First-principles data

* In2AlP3 (C222), neutral P vacancy (next to 1 Al and 3 In), 24-atom cell, from the pure elements: SCAN+rVV10 (remark: doubtful: it includes the strain energy of another functional's geometry) energy of formation 3.07 eV
* SnSi8C (#1), Sn(i)^{0}, 30-atom cell, from the pure elements: DFT (PBEsol) energy of formation 2.03 eV
* TaNb4C5 (R-3m), neutral Ta-on-Nb antisite (site 1 of 2), 40-atom cell, from the pure elements: r2SCAN+SOC energy of formation -0.09 eV
* Ca3Y3AgS8 (#166), Vac(S)^{0} (5-fold site), 30-atom cell, from the pure elements: PET-MAD-S 1.6 (machine-learned potential) energy of formation 3.81 eV